crystal & space group & method & elastic constant C44 [GPa] & Poisson's ratio (Hill average) & longitudinal speed of sound in a polycrystal [km/s] & transverse speed of sound in a polycrystal [km/s] & elastic Debye temperature [K] \\
\hline
Ti4C2AsSe & No. 187 & PET-MAD-S 1.6 (machine-learned potential) & 147.1 & 0.177 & 7.348 & 4.603 & 635.9 \\
Au2ZnGeTe4 & No. 121 & MACE-MPA-0 (machine-learned potential) & 11.04 & 0.401 & 2.738 & 1.114 & 119.1 \\
LiScAuGa & No. 216 & GGA-PBEsol & 86.95 & 0.272 & 4.540 & 2.542 & 335.1 \\
CaPdAu6 & I4/mmm & PET-MAD-S 1.6 (machine-learned potential) & 36.84 & 0.395 & 3.078 & 1.284 & 164.4 \\
TiRhAs & P-62m & PET-OMat-S (machine-learned potential) & 67.16 & 0.354 & 5.545 & 2.639 & 355.9 \\
Cu2CdSiSe4 & No. 121 & PET-OMat-S+D3(BJ) (machine-learned potential) & 32.52 & 0.350 & 4.239 & 2.035 & 242.8 \\
YTaB4 & No. 191 & PET-OMat-S (machine-learned potential) & 232.5 & 0.132 & 7.721 & 5.027 & 752.4 \\
V2CSn & R-3m & SevenNet-0 (machine-learned potential) & 47.62 & 0.378 & 5.721 & 2.537 & 359.2 \\